DFT results

[TM] ScMoC2, (11-20)-oriented film, about 8 Å thick (on the ordered crystal's own axes), with Hf for the outermost Sc: work function = 3.95 eV
[r²SCAN] Hf2Se (dihafnium selenide), (0001)-oriented film, about 12 Å thick, with Zr for the outermost Hf: work function = 4.12 eV